DFT results

We ran r2SCAN meta-GGA on polar orthorhombic (Pca21) Hf0.5Zr0.5O2 with Si on 6.25% of the cation sites ((111) film at 0% biaxial strain, one quasi-random Hf15Zr15Si2O64 cell, single domain, axis 1 the long one and 3 along the polarization as counted from fluorite) (remark: not checked against measurements) and found that its piezoelectric strain coefficient d33,f of a clamped thin film, normal to the film plane is -6.59 pm/V.
When the model's 3 N atoms bonded to three Ga and one H in the GaN in a stack of Al2SiO5 on GaN(0001) is calculated with PBEsol on HSE06 geometries (remark: atoms' shifts narrowly missed their lab check; one small model of the interface), the average initial-state binding-energy shift ΔE_B of the N 1s level from its mean in the interior of the GaN is 0.17 eV, the lowest value of the initial-state N 1s core-level shift (CLS) with the mean line inside the GaN set to zero is -0.01 eV and the maximum nitrogen 1s binding-energy shift neglecting final-state relaxation, relative to the GaN-interior mean is 0.27 eV.